Simulation summary

1. monoclinic TiNbTe₄ (titanium niobium telluride) (C2/m): r²SCAN+rVV10 resistivity times mean free path along worst axis 70.9 ×10⁻¹⁶ Ω m²
2. orthorhombic CaCu₃Al₅ intermetallic (Cmcm): r2SCAN resistivity times mean free path along worst axis 23.7 ×10⁻¹⁶ Ω m²
3. orthorhombic Y₄Pd₃Cu intermetallic (Pmm2): r2SCAN resistivity times mean free path along worst axis 27.8 ×10⁻¹⁶ Ω m²
4. ZrPd2Zn3 (P4mm): r2SCAN resistivity times mean free path along worst axis 19.0 ×10⁻¹⁶ Ω m², spin polarisation of current -7 %
5. tetragonal Nb₅VSb₂ (niobium vanadium antimonide) (P-4m2): r2SCAN resistivity times mean free path along worst axis 34.9 ×10⁻¹⁶ Ω m²
6. BaAgVTe3 (P21/m): r²SCAN+rVV10 resistivity times mean free path along worst axis 245 ×10⁻¹⁶ Ω m², spin polarisation of current 81 %
7. monoclinic MnRuP (manganese ruthenium phosphide) (P2₁/c): r2SCAN resistivity times mean free path along worst axis 34.8 ×10⁻¹⁶ Ω m²
8. tetragonal CaNi₄Si₆ (calcium nickel silicide) (I-42m): r2SCAN resistivity times mean free path along worst axis 27.3 ×10⁻¹⁶ Ω m²
9. orthorhombic KPt₅Ge₂ (potassium platinum germanide) (Immm): r2SCAN resistivity times mean free path along worst axis 24.5 ×10⁻¹⁶ Ω m²
10. trigonal Sr₃CrV₂O₉ (strontium chromium vanadium oxide) (P-3m1): r²SCAN+U resistivity times mean free path along worst axis 50.6 ×10⁻¹⁶ Ω m², spin polarisation of current -100 %
11. hexagonal HfGe₂ (hafnium germanide) (P6₂22): r2SCAN resistivity times mean free path along worst axis 15.9 ×10⁻¹⁶ Ω m²
12. monoclinic Sc₃Ni₂Sn₄ intermetallic (C2/m): r2SCAN resistivity times mean free path along worst axis 47.2 ×10⁻¹⁶ Ω m²
13. orthorhombic MgRuB₂ (magnesium ruthenium boride) (Pnma): r2SCAN resistivity times mean free path along worst axis 58.2 ×10⁻¹⁶ Ω m²
14. rhombohedral K₄Pu₃HfS₈ (potassium plutonium hafnium sulfide) (R-3m): r²SCAN+rVV10 resistivity times mean free path along worst axis 364 ×10⁻¹⁶ Ω m², spin polarisation of current 100 %
15. tetragonal Ti₅GaSb₂ (titanium gallium antimonide) (I4/mcm): r2SCAN resistivity times mean free path along worst axis 37.8 ×10⁻¹⁶ Ω m²
16. rhombohedral W₆Mo intermetallic (R-3): r2SCAN resistivity times mean free path along worst axis 9.34 ×10⁻¹⁶ Ω m²
17. trigonal Y₂ScAs₃ (yttrium scandium arsenide) (P-3m1): r2SCAN resistivity times mean free path along worst axis 76.5 ×10⁻¹⁶ Ω m²
18. tetragonal La₂Cu₃AgSn₄ intermetallic (P-4m2): r2SCAN resistivity times mean free path along worst axis 24.4 ×10⁻¹⁶ Ω m²
19. hexagonal HfTiB₄ (hafnium titanium boride) (P6/mmm): r2SCAN resistivity times mean free path along worst axis 28.9 ×10⁻¹⁶ Ω m²
20. hexagonal YNiP (yttrium nickel phosphide) (P6₃/mmc): r2SCAN resistivity times mean free path along worst axis 23.1 ×10⁻¹⁶ Ω m²
21. tetragonal ZrTi₃As₂ (zirconium titanium arsenide) (I4mm): r2SCAN resistivity times mean free path along worst axis 44.3 ×10⁻¹⁶ Ω m²
22. orthorhombic SrCa₄Mg₂ intermetallic (Cmmm): r2SCAN resistivity times mean free path along worst axis 22.8 ×10⁻¹⁶ Ω m²
23. orthorhombic LaPd₂Ga₄ intermetallic (Pnma): r2SCAN resistivity times mean free path along worst axis 30.4 ×10⁻¹⁶ Ω m²
24. hexagonal NbC (niobium carbide) (P6₃/mmc): r2SCAN resistivity times mean free path along worst axis 16.0 ×10⁻¹⁶ Ω m²
25. monoclinic Tl₃Mn₂PuSe₆ (thallium manganese plutonium selenide) (C2/m): r²SCAN+rVV10 resistivity times mean free path along worst axis 110 ×10⁻¹⁶ Ω m², spin polarisation of current 84 %
26. tetragonal Sc₄ZrRu₅ intermetallic (P4/mmm): r2SCAN resistivity times mean free path along worst axis 9.29 ×10⁻¹⁶ Ω m²
27. orthorhombic ScCu₆Au₆ intermetallic (Immm): r2SCAN resistivity times mean free path along worst axis 15.8 ×10⁻¹⁶ Ω m²
28. trigonal Ba₂SrAu₃ intermetallic (P-3m1): r2SCAN resistivity times mean free path along worst axis 18.3 ×10⁻¹⁶ Ω m²
29. monoclinic La₆Ir₃Ag intermetallic (P2₁/m): r2SCAN resistivity times mean free path along worst axis 51.6 ×10⁻¹⁶ Ω m²
30. monoclinic MgGa₆Al₅ intermetallic (C2/m): r2SCAN resistivity times mean free path along worst axis 7.76 ×10⁻¹⁶ Ω m²
31. Zr6RuPt (I4/mmm): r2SCAN resistivity times mean free path along worst axis 18.4 ×10⁻¹⁶ Ω m²
32. orthorhombic AuSb₃ (gold antimonide) (Cmmm): r²SCAN+rVV10 resistivity times mean free path along worst axis 9.58 ×10⁻¹⁶ Ω m²